compound; case; method; mean nearest-neighbor separation [Å]
spinel CuCr2Te4; UUDD spin arrangement; GGA-PBEsol; 2.560